{"compound": "hexagonal TaNb3Cr3", "space_group": "P6mm", "method": "GGA-PBEsol", "ΔE_f [eV per atom]": 0.03}
{"compound": "hexagonal Sc2NbB6", "space_group": "P6/mmm", "method": "GGA-PBEsol", "ΔE_f [eV per atom]": -0.96}
{"compound": "orthorhombic Ni7PtCu", "space_group": "Fmm2", "method": "SevenNet-l3i5 (machine-learned potential)", "ΔE_f [eV per atom]": -0.03}
{"compound": "monoclinic ZrSn4S2Se8", "space_group": "Cm", "method": "r2SCAN+D3(BJ)+SOC", "remark": "doubtful: it includes the strain energy of another functional's geometry", "ΔE_f [eV per atom]": -0.67}
{"compound": "orthorhombic Ag3Sn", "space_group": "Imm2", "method": "HSE", "remark": "doubtful: it includes the strain energy of another functional's geometry", "ΔE_f [eV per atom]": 0.01, "measured": "Ag3Sn (Pmmn): formation enthalpy -16.8 kJ/mol (298 K)"}
{"compound": "monoclinic Mg2ZnO3", "space_group": "P2/m", "method": "GGA-PBEsol", "ΔE_f [eV per atom]": -2.35}
{"compound": "triclinic Zn5HgS6", "space_group": "P1", "method": "r2SCAN+D3(BJ)", "ΔE_f [eV per atom]": -0.74}
{"compound": "TiNbAl3Pt3", "space_group": "Pmm2", "method": "r²SCAN", "ΔE_f [eV per atom]": -0.71}
{"compound": "monoclinic AgCuGeSe3", "space_group": "Cc", "method": "GGA-PBEsol", "ΔE_f [eV per atom]": -0.18}
{"compound": "tetragonal Ti5TaIn4", "space_group": "P4/mmm", "method": "GGA-PBEsol", "ΔE_f [eV per atom]": -0.15}
{"compound": "In6Ga3BP4As6", "space_group": "C2", "method": "MACE-MPA-0 (machine-learned potential)", "ΔE_f [eV per atom]": -0.18}
{"compound": "triclinic La4Se7S", "space_group": "P1", "method": "GGA-PBEsol", "ΔE_f [eV per atom]": -1.81}